First-principles data

rhombohedral SrTi(BO3)2 [R-3], (10-14) surface plane by DFT (r2SCAN) => specific surface energy 0.7 J/m^2
tetragonal LiNiVO4 (lithium nickel vanadate) [P4122], (211) surface plane by r2SCAN+U => specific surface energy 1.1 J/m^2
hexagonal BaPd3Au2 [P6/mmm], (20-21) surface plane by DFT (r2SCAN) => specific surface energy 1.1 J/m^2
Rb5CuO2S [P4/mmm], (100) surface by r2SCAN+rVV10 => specific surface energy 0.3 J/m^2